DFT results

According to HSE, YbOsF6 (Fm-3m) has a computed smallest valence-to-conduction band separation at the same k-point of 0.89 eV.